Relaxed structures from a DFT study of Ge on In's site at the In core of the 30° Shockley partial in InP (F-43m)

They can include metastable forms and reference structures, such as a clean host or a free molecule. Learned potentials proposed many of the starting structures, and made any amorphous part.

The defect in the dipole's cell (GeIn287P288, charge +1), relaxed in r2SCAN:
576
Lattice="22.3452 -20.4671 0.9988 21.172 20.4671 -0.9253 0 0 16.707" pbc="T T T"
P 13.005 9.792 -0.406
In 27.542 7.225 -0.267
P 27.515 9.776 -0.255
In 15.433 10.635 -0.275
In 29.918 10.619 -0.328
P 17.895 6.39 -0.229
P 25.144 6.372 -0.196
In 20.313 7.229 -0.194
P 20.284 9.784 -0.207
In 22.696 10.63 -0.204
P 15.465 13.199 -0.247
P 22.7 13.186 -0.162
In 17.891 14.044 -0.172
In 25.105 14.036 -0.197
In 25.241 3.819 -0.128
P 17.964 16.603 -0.076
P 25.131 16.59 -0.112
In 20.389 17.469 -0.054
In 15.861 0.443 0.034
In 22.946 0.415 0.024
P 13.524 -0.481 0.141
In 27.995 -2.986 0.23
In 13.55 -3.036 0.295
P 30.528 -7.227 0.392
P 32.971 -3.74 0.366
In 11.179 -6.572 0.487
In 32.948 -6.324 0.483
P 11.229 -4.057 0.498
P 8.744 -7.304 0.629
In 6.349 -3.01 0.742
In 35.402 -2.914 0.852
P 6.394 -0.446 0.876
In 4.061 0.468 0.997
P 42.959 -0.439 1.104
In 40.566 0.425 1.17
P 4.405 3.003 1.248
P 35.6 -0.365 1.285
In 6.858 3.833 1.307
P 6.921 6.39 1.422
P 9.978 -0.641 1.634
In 35.91 3.907 1.557
P 35.97 6.445 1.552
In 9.36 7.207 1.617
P 11.893 2.921 1.718
In 31.144 7.245 1.702
In 11.795 10.675 1.664
P 33.439 3.192 1.835
In 14.304 3.828 1.843
P 14.244 6.385 1.762
P 28.754 6.397 1.825
In 16.668 7.231 1.85
P 16.653 9.79 1.823
P 31.144 9.791 1.752
In 26.307 10.629 1.838
In 28.861 3.851 1.872
P 21.524 6.377 1.902
In 23.932 7.227 1.889
P 23.902 9.781 1.882
In 19.073 10.635 1.88
P 19.092 13.193 1.92
P 26.306 13.183 1.877
In 21.506 14.046 1.936
P 31.265 -0.455 1.963
P 19.189 2.977 1.952
P 26.471 2.974 1.972
In 21.602 3.823 1.967
P 21.566 16.603 2.031
In 23.977 17.469 2.003
P 24.187 -0.436 2.11
In 12.246 0.41 2.143
In 19.349 0.427 2.133
In 26.587 0.418 2.068
P 16.948 -0.427 2.185
P 19.526 -17.482 2.298
In 21.936 -16.617 2.251
P 22.006 -14.059 2.337
In 24.423 -13.209 2.342
In 21.998 -6.389 2.34
P 21.933 -3.833 2.263
In 17.103 -2.981 2.3
In 24.347 -2.989 2.27
In 33.491 0.664 2.343
In 17.211 -13.187 2.398
P 17.2 -10.637 2.428
P 24.445 -10.649 2.373
In 19.612 -9.79 2.378
In 26.867 -9.805 2.418
P 19.585 -7.235 2.359
P 26.857 -7.244 2.385
In 14.753 -6.408 2.449
P 14.709 -3.851 2.41
P 29.232 -3.834 2.355
In 31.652 -2.959 2.393
In 29.279 -6.395 2.46
In 9.964 -3.106 2.479
P 31.728 -10.683 2.561
In 12.377 -9.826 2.567
P 12.358 -7.279 2.613
P 34.163 -7.214 2.599
In 7.535 -6.442 2.719
In 36.596 -6.388 2.826
P 7.562 -3.891 2.779
In 7.826 0.428 2.806
P 36.653 -3.822 2.92
In 39.106 -3.008 3.019
P 2.973 -0.439 3.104
P 39.366 -0.457 3.241
In 0.585 0.436 3.165
In 36.979 0.371 3.352
P 8.134 2.928 3.379
P 37.106 2.958 3.572
In 10.593 3.726 3.745
P 10.584 6.31 3.728
In 34.779 7.226 3.666
Ge 32.374 3.981 3.81
P 32.342 6.336 3.797
In 13.001 7.215 3.833
P 13.006 9.79 3.771
In 29.924 10.65 3.832
P 30.19 3.041 3.943
P 17.887 6.376 3.95
In 27.542 7.247 3.914
P 27.521 9.797 3.918
In 15.43 10.642 3.9
P 15.454 13.208 3.926
P 15.529 2.971 3.969
In 17.956 3.819 4.025
In 25.224 3.827 4.034
P 25.147 6.381 3.976
In 20.305 7.224 3.985
P 20.285 9.782 3.969
In 22.697 10.636 3.974
P 22.715 13.194 4.014
In 17.881 14.044 4.01
In 25.123 14.052 3.98
In 30.177 0.396 4.107
P 22.825 2.971 4.061
P 17.943 16.602 4.114
P 25.191 16.613 4.063
In 20.365 17.465 4.128
P 20.586 -0.438 4.206
P 27.771 -0.41 4.196
In 15.662 0.426 4.236
In 22.979 0.419 4.187
P 23.126 -17.473 4.339
In 25.549 -16.612 4.343
In 20.72 -2.991 4.346
In 18.329 -16.621 4.396
P 25.628 -14.055 4.435
In 20.803 -13.202 4.431
P 23.216 -7.233 4.436
In 18.373 -6.401 4.45
P 18.317 -3.846 4.38
P 25.58 -3.827 4.377
In 28 -2.97 4.419
P 13.223 -0.437 4.369
P 18.392 -14.06 4.474
In 28.054 -13.208 4.502
P 20.816 -10.643 4.463
P 28.091 -10.645 4.517
In 15.988 -9.819 4.528
In 23.232 -9.793 4.457
P 15.968 -7.265 4.52
In 25.636 -6.389 4.462
P 32.989 -3.725 4.543
In 13.477 -2.987 4.476
P 13.58 -10.697 4.623
In 30.519 -9.795 4.629
P 30.534 -7.22 4.567
In 11.116 -6.363 4.673
In 32.953 -6.314 4.659
P 11.06 -3.773 4.69
P 8.736 -7.267 4.798
In 6.435 -3.002 4.909
In 35.45 -2.958 5.022
P 6.738 -0.442 4.999
In 4.293 0.427 5.139
In 33.585 0.664 5.124
P 42.879 -0.442 5.294
In 40.491 0.429 5.375
P 4.442 2.982 5.415
P 35.825 -0.446 5.49
In 6.882 3.816 5.465
In 35.946 3.916 5.643
P 6.932 6.379 5.585
P 33.49 3.184 5.72
P 35.982 6.452 5.75
In 9.364 7.206 5.785
In 11.795 10.675 5.839
P 11.842 2.887 5.925
P 14.23 6.362 5.944
In 31.135 7.254 5.906
P 31.14 9.798 5.893
In 14.275 3.797 6.032
In 28.852 3.852 6.029
P 28.747 6.397 5.996
In 16.656 7.22 6.024
P 16.647 9.782 5.995
In 26.305 10.624 6.017
P 19.196 2.977 6.125
P 26.458 2.974 6.109
In 21.607 3.823 6.141
P 21.526 6.377 6.077
In 23.934 7.225 6.066
P 23.9 9.778 6.059
In 19.07 10.628 6.055
P 19.094 13.187 6.092
P 26.299 13.175 6.06
In 21.508 14.045 6.108
P 31.487 -0.37 6.198
P 21.573 16.604 6.196
In 23.983 17.478 6.16
P 16.971 -0.437 6.28
P 24.16 -0.44 6.298
In 19.365 0.426 6.266
In 26.548 0.419 6.271
In 21.919 -16.614 6.433
P 21.93 -3.835 6.448
P 19.505 -17.479 6.48
P 21.999 -14.056 6.514
In 24.415 -13.197 6.52
P 24.447 -10.639 6.548
P 19.583 -7.233 6.543
In 21.996 -6.39 6.52
P 14.711 -3.861 6.534
P 29.266 -3.805 6.53
In 17.102 -2.989 6.454
In 24.343 -2.991 6.451
In 17.219 -13.18 6.576
P 17.202 -10.631 6.613
In 19.614 -9.788 6.557
In 26.87 -9.794 6.596
P 26.87 -7.231 6.561
In 14.759 -6.415 6.605
In 29.294 -6.374 6.635
In 31.69 -2.909 6.574
In 12.104 0.403 6.564
P 31.729 -10.685 6.735
In 12.377 -9.832 6.705
P 12.361 -7.286 6.698
P 34.161 -7.216 6.776
In 7.528 -6.457 6.907
In 9.928 -3.105 6.918
In 36.594 -6.396 7.015
P 7.53 -3.91 7
P 36.644 -3.835 7.125
In 39.085 -2.993 7.209
P 3.003 -0.427 7.192
In 7.681 0.445 7.233
In 0.607 0.436 7.281
P 39.305 -0.438 7.464
In 36.917 0.453 7.616
P 8.089 2.964 7.582
P 9.933 -0.631 7.743
P 37.051 3.013 7.743
In 10.561 3.745 7.942
In 32.341 3.929 7.929
P 10.575 6.323 7.907
In 34.771 7.294 7.852
P 13.005 9.791 7.947
P 32.361 6.469 7.97
In 12.996 7.218 8.01
In 29.917 10.619 8.002
P 15.558 2.977 8.141
P 29.999 2.996 8.127
P 17.894 6.39 8.124
In 27.542 7.223 8.105
P 20.283 9.784 8.147
P 27.516 9.774 8.094
In 15.433 10.635 8.077
P 15.464 13.198 8.103
In 30.174 0.445 8.224
P 22.83 2.97 8.235
In 17.971 3.839 8.195
In 25.239 3.819 8.204
P 25.143 6.372 8.154
In 20.312 7.229 8.16
In 22.695 10.63 8.152
P 22.699 13.186 8.193
In 17.89 14.043 8.183
In 25.104 14.036 8.158
P 25.13 16.591 8.242
P 27.785 -0.437 8.344
P 17.963 16.602 8.278
In 20.387 17.47 8.301
P 20.54 -0.429 8.39
In 15.861 0.443 8.386
In 22.945 0.416 8.373
P 23.131 -17.475 8.505
In 25.556 -16.615 8.502
In 20.705 -2.982 8.522
P 13.524 -0.481 8.492
In 18.301 -16.617 8.574
P 25.63 -14.058 8.6
In 20.799 -13.205 8.611
P 20.817 -10.647 8.64
In 23.232 -9.798 8.636
P 23.216 -7.24 8.611
In 18.367 -6.385 8.629
In 25.634 -6.396 8.637
P 18.298 -3.829 8.559
P 25.578 -3.838 8.552
In 13.55 -3.036 8.647
In 27.998 -2.984 8.59
P 18.388 -14.059 8.655
In 28.059 -13.223 8.668
P 28.091 -10.656 8.69
In 15.991 -9.788 8.708
P 15.958 -7.234 8.701
P 30.529 -7.227 8.744
P 32.978 -3.742 8.724
P 13.579 -10.622 8.804
In 30.517 -9.803 8.803
In 11.179 -6.572 8.838
In 32.949 -6.325 8.837
P 11.229 -4.057 8.848
P 8.744 -7.304 8.968
In 6.348 -3.01 9.095
In 35.417 -2.93 9.207
P 6.393 -0.446 9.229
In 4.059 0.467 9.351
P 42.957 -0.438 9.457
In 40.563 0.425 9.525
P 35.616 -0.396 9.641
P 4.402 3.002 9.603
In 6.856 3.832 9.661
P 6.92 6.388 9.775
In 35.918 3.892 9.876
P 35.972 6.44 9.917
P 9.978 -0.641 9.987
P 33.512 3.126 10.011
In 9.358 7.205 9.97
In 11.794 10.671 10.017
P 11.895 2.921 10.072
P 14.245 6.385 10.116
In 31.143 7.289 10.069
P 31.135 9.831 10.086
In 14.305 3.827 10.197
In 28.823 3.828 10.243
P 28.763 6.386 10.18
In 16.669 7.231 10.204
In 23.935 7.223 10.245
P 16.652 9.79 10.177
P 23.906 9.778 10.235
In 19.073 10.634 10.235
In 26.312 10.627 10.192
P 26.308 13.181 10.229
P 31.268 -0.459 10.337
P 19.192 2.978 10.303
P 26.43 2.967 10.306
In 21.606 3.822 10.315
P 21.526 6.377 10.254
P 19.091 13.193 10.275
In 21.506 14.045 10.291
In 26.573 0.412 10.424
P 21.565 16.604 10.386
In 23.977 17.469 10.357
P 16.949 -0.424 10.537
P 24.175 -0.443 10.46
In 12.247 0.41 10.496
In 19.35 0.429 10.484
P 19.504 -17.48 10.646
In 21.919 -16.62 10.602
P 21.929 -3.837 10.615
In 24.342 -2.994 10.622
P 22.001 -14.062 10.69
In 24.419 -13.212 10.695
P 24.443 -10.653 10.725
In 19.614 -9.79 10.73
P 26.855 -7.25 10.738
P 19.585 -7.236 10.712
In 21.997 -6.392 10.692
P 29.232 -3.842 10.71
In 17.105 -2.977 10.652
In 31.652 -2.961 10.749
In 33.507 0.665 10.686
In 17.204 -13.187 10.755
P 17.204 -10.635 10.782
In 26.864 -9.81 10.77
In 14.755 -6.4 10.803
In 29.277 -6.401 10.813
P 14.711 -3.845 10.762
In 9.965 -3.106 10.831
P 31.726 -10.686 10.914
In 12.378 -9.814 10.925
P 12.36 -7.267 10.964
P 34.163 -7.219 10.953
In 7.538 -6.447 11.066
P 7.564 -3.894 11.13
In 36.597 -6.4 11.182
In 7.826 0.427 11.159
P 36.658 -3.839 11.276
In 39.105 -3.009 11.374
P 2.97 -0.439 11.458
In 0.581 0.436 11.519
P 39.366 -0.459 11.596
In 36.978 0.372 11.709
P 8.134 2.927 11.732
P 37.083 2.959 11.93
In 34.776 7.275 12.019
In 10.593 3.725 12.098
P 10.584 6.309 12.081
P 32.351 6.503 12.15
P 13.005 9.788 12.125
In 32.377 3.974 12.162
In 13 7.214 12.187
In 29.926 10.658 12.187
P 15.533 2.973 12.323
P 30.036 2.959 12.311
P 17.889 6.377 12.304
P 25.152 6.378 12.33
In 20.309 7.223 12.339
In 27.552 7.239 12.269
P 20.288 9.781 12.323
P 27.526 9.793 12.272
In 15.429 10.64 12.256
In 22.702 10.633 12.328
P 15.453 13.204 12.285
In 25.127 14.05 12.333
P 22.819 2.969 12.415
In 17.962 3.819 12.379
In 25.218 3.823 12.388
P 22.717 13.192 12.367
In 17.879 14.043 12.365
P 25.193 16.612 12.416
P 27.728 -0.458 12.548
In 22.975 0.418 12.54
In 30.115 0.378 12.457
P 17.941 16.601 12.47
In 20.363 17.465 12.483
P 20.583 -0.437 12.559
In 15.664 0.428 12.589
P 23.113 -17.473 12.692
In 25.54 -16.614 12.696
P 18.319 -3.838 12.733
P 25.562 -3.85 12.73
In 20.721 -2.988 12.699
P 13.225 -0.433 12.723
In 18.306 -16.627 12.753
P 18.387 -14.065 12.828
P 25.624 -14.057 12.789
In 20.796 -13.208 12.785
P 20.812 -10.649 12.817
In 23.228 -9.802 12.811
P 23.207 -7.244 12.789
In 18.381 -6.391 12.803
In 25.626 -6.406 12.815
In 13.478 -2.984 12.83
In 27.98 -3.001 12.771
In 28.05 -13.212 12.855
P 28.089 -10.649 12.87
In 16.006 -9.794 12.881
P 15.977 -7.244 12.873
P 30.532 -7.226 12.921
P 32.989 -3.733 12.896
P 13.605 -10.652 12.977
In 30.517 -9.8 12.983
In 11.117 -6.357 13.026
In 32.951 -6.318 13.012
P 11.061 -3.767 13.044
P 8.737 -7.259 13.152
In 6.439 -3.008 13.263
In 35.454 -2.973 13.376
P 6.739 -0.446 13.353
In 4.293 0.425 13.492
In 33.59 0.661 13.489
P 42.876 -0.442 13.65
In 40.487 0.429 13.73
P 35.831 -0.47 13.839
P 4.441 2.98 13.765
In 6.881 3.815 13.817
P 6.931 6.378 13.938
In 35.943 3.9 14.037
P 35.98 6.446 14.093
In 9.363 7.205 14.139
In 31.136 7.298 14.245
In 11.794 10.674 14.193
P 11.843 2.887 14.279
P 33.556 3.105 14.254
P 14.23 6.361 14.298
P 28.758 6.39 14.35
P 31.132 9.837 14.267
In 14.276 3.797 14.385
In 28.811 3.833 14.37
P 21.529 6.376 14.432
In 16.657 7.219 14.378
In 23.938 7.221 14.418
P 16.648 9.781 14.35
P 23.905 9.776 14.413
In 19.071 10.628 14.408
In 26.311 10.622 14.369
P 19.095 13.187 14.445
P 26.301 13.174 14.414
P 31.469 -0.387 14.528
P 19.2 2.978 14.482
P 26.422 2.967 14.482
In 21.614 3.822 14.5
In 21.509 14.044 14.46
P 21.575 16.603 14.548
In 23.985 17.477 14.513
P 16.972 -0.434 14.635
In 19.367 0.427 14.622
In 26.535 0.412 14.62
P 24.147 -0.447 14.653
P 19.491 -17.478 14.839
In 21.908 -16.616 14.789
P 21.925 -3.839 14.802
In 17.105 -2.986 14.809
In 24.337 -2.998 14.804
P 21.996 -14.058 14.868
In 17.211 -13.184 14.928
In 24.412 -13.201 14.874
P 24.444 -10.643 14.903
In 19.615 -9.789 14.911
P 19.582 -7.235 14.897
P 26.864 -7.239 14.915
In 21.994 -6.394 14.874
P 14.712 -3.855 14.889
P 29.257 -3.82 14.881
In 31.677 -2.914 14.919
In 12.105 0.403 14.918
P 17.205 -10.632 14.965
In 26.867 -9.8 14.95
In 14.761 -6.408 14.959
In 29.289 -6.384 14.988
P 31.728 -10.686 15.089
In 12.377 -9.82 15.055
P 12.363 -7.275 15.053
P 34.16 -7.217 15.13
In 7.533 -6.462 15.267
In 9.929 -3.105 15.274
In 36.592 -6.397 15.374
P 7.532 -3.914 15.356
P 36.64 -3.836 15.488
P 3.004 -0.428 15.546
In 39.081 -2.992 15.564
In 0.608 0.436 15.634
In 7.682 0.444 15.586
P 39.301 -0.437 15.821
P 8.089 2.964 15.934
In 36.912 0.458 15.956
P 9.934 -0.632 16.098
P 37.059 3.014 16.14
In 34.769 7.294 16.184
In 10.561 3.745 16.295
In 32.341 3.928 16.341
P 10.575 6.324 16.26
P 32.36 6.468 16.311
In 12.996 7.219 16.363
In 30.169 0.442 16.549
P 15.559 2.976 16.496
P 29.997 2.993 16.471
P 22.832 2.969 16.603
In 17.972 3.838 16.55
P 20.541 -0.43 16.747
P 27.781 -0.439 16.691
P 23.134 -17.475 16.856
In 18.306 -16.617 16.949
In 25.558 -16.615 16.854
P 18.298 -3.83 16.913
P 25.576 -3.839 16.905
In 20.705 -2.982 16.878
P 18.39 -14.058 17.007
P 25.63 -14.058 16.954
In 20.8 -13.204 16.965
In 28.06 -13.223 17.022
P 28.091 -10.656 17.045
P 20.817 -10.646 16.995
In 23.232 -9.798 16.99
P 23.215 -7.24 16.966
In 18.367 -6.386 16.982
In 25.633 -6.397 16.99
In 15.991 -9.789 17.056
P 15.958 -7.235 17.054
P 13.578 -10.623 17.152
In 30.517 -9.803 17.158
